First-principles data

β-Si3N4(0001) surface with 6.0 NH2 and 6.0 NH groups per nm², Mo atom (in Cl3H3MoN2; bonded to N and 3 Cl, and to N of the surface) of the adsorbed product of the step N-MoCl4* + N2H4 → N-MoCl3(NHNH2)* + HCl (earlier: MoCl5 binds at N-H and loses Cl as HCl), adsorbed at an areal density of 0.67/nm² | PBEsol ΔSCF on r2SCAN+rVV10 geometries (remark: its lab check passed, but had no case like this; its calibration, in a metal, may not carry over; the product may have lower forms; about the mean of a spin-split line; functionals disagree widely; less sure for a transition metal in a compound) | Mo 3d5/2 XPS peak position on a binding-energy scale zeroed at the adsorbate-free surface's vacuum level and calibrated with one measured line 233.59 eV